Calculated properties

germanium monoselenide (GeSe) in No. 44
functional: r²SCAN+rVV10
E_f: -0.14 eV atom⁻¹
experimental value: GeSe (Pnma): formation enthalpy = -50.3 kJ/mol (298.15 K, fluorine combustion calorimetry)

Ag3Cu2InSn2 in No. 6, substitutional Cd on the Ag site (Cd_Ag) (next to 2 Ag, 4 Cu, 2 In and 3 Sn), site fraction 1/12
functional: DFT-PBEsol
substitution energy: 0.16 eV

ZrTaC2 in P3m1, Hf substituting for Ta (site 2 of 3), 1 in 9
functional: hybrid DFT (HSE06)
average DOS within approximately ±0.4 eV of the Fermi level: 0.206 states/eV per atom

ordered Mg0.8Zn0.2In(100) surface in No. 2, film 10.1 angstroms in thickness
functional: DFT-PBEsol
surface energy per unit area: 0.65 J/m²

Sb3AsTe3 in C2/m
functional: r²SCAN+D3(BJ)
cell length a: 7.278 Å
unit-cell parameter b: 4.208 Å
unit-cell edge length c: 27.96 Å

D022 tantalum trialuminide in No. 139
functional: rev-vdW-DF2
average DOS within approximately ±0.4 eV of the Fermi level: 0.188 states/eV per atom

Al3B2As5 in R3m
functional: DFT-PBEsol
theoretical largest gap near E_F: 0.444 eV
theoretical HOMO-LUMO energy gap ΔE_HL: 0.444 eV

Au2HfPd(001) surface in No. 59, film 10.0 angstroms in thickness
functional: DFT-PBEsol
E_vac − E_F: 4.68 eV

GeSiN2O in Cc, (010) surface, 5.6 Å film
functional: DFT-PBEsol
surface energy per unit area: 1.89 J/m²

LaYNb2O8 in I-4
functional: SevenNet-l3i5 (machine-learned potential)
volume per atom: 13.7 Å³ per atom

BiCuF2S(100) surface in No. 63, film 3.8 angstroms in thickness
functional: hybrid DFT (HSE06)
theoretical minimum direct band gap: 3.750 eV

TiPdP in Pnma, (001) surface, 10.9 Å film
functional: MS-B86bl
remark: doubtful: it includes the strain energy of another functional's geometry
surface energy per unit area: 1.67 J/m²

Cd4S5Te3Zn4 in No. 156, substitutional Se on the S site (Se_S) (site 5 of 5), site fraction 1/15
functional: r²SCAN+rVV10
theoretical HOMO-LUMO energy gap ΔE_HL: 0.170 eV

HfTi2ZrO in P4/mmm
functional: HSE12s
theoretical E_gap: 0.00 eV

AsCoHf(100) surface in No. 62, film 9.6 angstroms in thickness
functional: PET-OMat-S (machine-learned potential)
surface energy per unit area: 1.82 J/m²

KRbS4Sc2 in No. 187, substitutional Ca on the Sc site (Ca_Sc), site fraction 1/8
functional: rev-vdW-DF2
remark: doubtful
total magnetization of the cell: 0.388 μB
maximum spin magnetic moment on a single atom: 0.035 μB

Cu8ScSn3 in No. 156, neutral Cu vacancy (V_Cu) (site 4 of 4), supercell of 36 atoms
functional: DFT-PBEsol
average DOS within approximately ±0.4 eV of the Fermi level: 0.374 states/eV per atom

La3Pd in Cmcm, (110) surface, 11.0 Å film
functional: DFT-PBEsol
surface energy per unit area: 1.05 J/m²

Cl2CoS2(001) surface in No. 12, film 13.9 angstroms in thickness
functional: DFT (LDA)
remark: doubtful: it includes the strain energy of another functional's geometry
surface energy per unit area: 0.46 J/m²

AuBaLuTe3 in No. 63
functional: optPBE-vdW
average electron effective mass: 0.61 m_e

Cd2Cu9Pr(100) surface in No. 127, film 8.3 angstroms in thickness
functional: DFT-PBEsol
average DOS within approximately ±0.2 eV of the Fermi level: 0.950 states/eV per atom
spin polarization near E_F: 63.01 %
maximum spin magnetic moment on a single atom: 2.082 μB

LaNiZn in No. 189
functional: DFT (r2SCAN)
average DOS within approximately ±0.4 eV of the Fermi level: 0.652 states/eV per atom

TaW(311) surface in No. 227, film 7.7 angstroms in thickness
functional: HISS
average DOS within approximately ±0.2 eV of the Fermi level: 0.689 states/eV per atom

CoPS in Pmn21, (110) surface, 13.3 Å film
functional: r²SCAN+rVV10
electron affinity (EA): 4.96 eV